Simulation summary

When monoclinic YAuSe2 (No. 7) is calculated with r2SCAN, the electron DOS effective mass is 0.93 mₑ, the effective density of states in the conduction band at 300 K is 2.2e+19 per cm³, the energy distance from the lowest conduction band to the next is 0.64 eV, the hole effective mass m_p* is 0.53 mₑ, the hole density-of-states effective mass is 3.1 mₑ and the valence band effective density of states N_v at 300 K is 1.4e+20 per cm³.
When triclinic C8H15AlN4O8P2 (No. 2) is calculated with r²SCAN+rVV10, the electron DOS effective mass is 6.6 mₑ, the effective density of states in the conduction band at 300 K is 4.3e+20 per cm³, the energy distance from the lowest conduction band to the next is 0.01 eV, the hole effective mass m_p* is 15 mₑ, the hole density-of-states effective mass is 14 mₑ and the valence band effective density of states N_v at 300 K is 1.4e+21 per cm³.
We ran r2SCAN on Rb2ClF6 (I4/mmm) and found that its electron DOS effective mass is 22 mₑ, its effective density of states in the conduction band at 300 K is 2.6e+21 per cm³, its spacing of the two lowest conduction bands in the spin channel of the CBM is 2.26 eV, its hole density-of-states effective mass is 31 mₑ, its valence band effective density of states N_v at 300 K is 4.3e+21 per cm³ and its energy separation to the next valence band of the same spin is 0.22 eV.
We ran r²SCAN+rVV10 on monoclinic Pr2(C2O4)3·6H2O (No. 14) and found that its electron DOS effective mass is 12 mₑ, its effective density of states in the conduction band at 300 K is 1e+21 per cm³, its energy distance from the lowest conduction band to the next is 0.00 eV, its hole effective mass m_p* is 23 mₑ, its hole density-of-states effective mass is 15 mₑ and its valence band effective density of states N_v at 300 K is 1.4e+21 per cm³.
When InHfNbO6 (P-31c) is calculated with r2SCAN, the electron DOS effective mass is 1.5 mₑ, the effective density of states in the conduction band at 300 K is 4.7e+19 per cm³, the energy distance from the lowest conduction band to the next is 0.52 eV, the hole effective mass m_p* is 2.7 mₑ, the hole density-of-states effective mass is 8.3 mₑ and the valence band effective density of states N_v at 300 K is 6e+20 per cm³.
We ran r²SCAN+rVV10 on monoclinic AgGaTeSe (No. 9) and found that its electron DOS effective mass is 0.093 mₑ, its effective density of states in the conduction band at 300 K is 7.1e+17 per cm³, its energy distance from the lowest conduction band to the next is 1.48 eV, its hole effective mass m_p* is 0.39 mₑ, its hole density-of-states effective mass is 0.45 mₑ and its valence band effective density of states N_v at 300 K is 7.5e+18 per cm³.
When orthorhombic Ti2O3 (No. 71) is calculated with r²SCAN+U, the electron DOS effective mass is 3.6 mₑ, the effective density of states in the conduction band at 300 K is 1.7e+20 per cm³, the spacing of the two lowest conduction bands in the spin channel of the CBM is 0.00 eV, the hole effective mass m_p* is 5.4 mₑ, the hole density-of-states effective mass is 6.8 mₑ and the valence band effective density of states N_v at 300 K is 4.4e+20 per cm³.
When rhombohedral Rb2BaPu3O12 (No. 166) is calculated with r2SCAN, the electron DOS effective mass is 9.3 mₑ, the effective density of states in the conduction band at 300 K is 7.1e+20 per cm³, the spacing of the two lowest conduction bands in the spin channel of the CBM is 0.01 eV, the hole effective mass m_p* is 14 mₑ, the hole density-of-states effective mass is 8.9 mₑ and the valence band effective density of states N_v at 300 K is 6.7e+20 per cm³.